Task: estimate the r²SCAN+rVV10 result for Ta(NMe2)5 adsorbed on bare Pd(111) (coverage 0.95 per nm², intact) (remark: partly dissociated, with a bond stretched by over 18%).
Answer: surface deformation energy 0.34 eV, adsorbate preparation energy 3.38 eV, interaction energy between the deformed adsorbate and the deformed surface -5.63 eV and non-local van der Waals contribution to the adsorption energy -1.56 eV

Task: estimate the r²SCAN+rVV10 result for Hf(NEtMe)4 adsorbed on GaN(0001), with OH on three in four of the top Ga atoms and H2O on the rest (adsorbed without dissociation, 0.95/nm²) (remark: the slab has an unscreened polarization field; the surface is metastable, as it has a lower form).
Answer: surface deformation energy 0.56 eV, adsorbate preparation energy 1.34 eV, interaction energy between the deformed adsorbate and the deformed surface -2.75 eV and non-local van der Waals contribution to the adsorption energy -1.08 eV

Task: estimate the r²SCAN+rVV10 result for C2H6 adsorbed on fluorinated anatase TiO2(101), with 5.2 terminal F and 5.2 bridging F per nm² (coverage 0.86 per nm², intact).
Answer: surface deformation energy 0.00 eV, adsorbate preparation energy 0.00 eV, interaction energy between the deformed adsorbate and the deformed surface -0.22 eV and non-local van der Waals contribution to the adsorption energy -0.16 eV

Task: estimate the r²SCAN+rVV10 result for SiH2Cl2 adsorbed on OH-terminated Si(111), with one OH on each top Si atom (adsorbed without dissociation, 0.87/nm²) (remark: an idealized termination).
Answer: surface deformation energy 0.23 eV, adsorbate preparation energy 0.12 eV, interaction energy between the deformed adsorbate and the deformed surface -0.76 eV, non-local van der Waals contribution to the adsorption energy -0.29 eV, change in zero-point energy upon adsorption 0.04 eV and maximum harmonic frequency of the adsorbate 2325 cm^-1